Simulation summary

| formula | space group | case | method | volume per atom [Å³/atom] |
|---|---|---|---|---|
| Cd2Hg2MgS5 | R3m, No. 160 | - | PET-OMat-S (machine-learned potential) | 26 |
| Pt2Rh | P-3m1, No. 164 | - | PET-OMAD-S (machine-learned potential) | 14 |
| BN3Zn3 | P4/mmm, No. 123 | - | hybrid DFT (HSE06) | 10 |
| ClI5In2KSc | P1, No. 1 | - | DFT (PBEsol) | 40 |
| Al3AsP2 | I-4m2, No. 119 | under 1 GPa pressure | GFN1-xTB (tight binding) | 21 |
| AsOF | P21 | - | rVV10 | 17 |
| Ba2S2Se | Cmc2_1, No. 36 | - | DFT (r2SCAN) | 31 |
| SSbZn | Pmn2_1, No. 31 | - | DFT (r2SCAN) | 25 |
| GaCl (gallium monochloride) | C2/m, No. 12 | - | r²SCAN+D3(BJ) | 27 |
| CuScY | P4/nmm, No. 129 | - | DFT (PBEsol) | 22 |
| BaLu2O3 | P-3m1, No. 164 | - | HSEsol+SOC | 15 |
| AlGa4In2P7 | Imm2, No. 44 | -2% [100] uniaxial strain | DFT (r2SCAN) | 22 |
| Rh2GaB2 | I4/mmm | - | r²SCAN+D3(BJ)-ATM | 11 |
| TaMoAs2 | Imm2 | - | PET-OMAD-S (machine-learned potential) | 16 |
| Sr2RuZnO6 | C2/m | - | DFT (PBEsol) | 12 |
| ClFISc | R3m, No. 160 | - | r²SCAN+D3(BJ) | 22 |